ordered GeS$_{0.6}$Se$_{1.4}$ (space group P3m1), lattice fixed to that of Sn$_5$S$_3$Se$_7$ by optB88-vdW → theoretical VBM–CBM gap 0.00 eV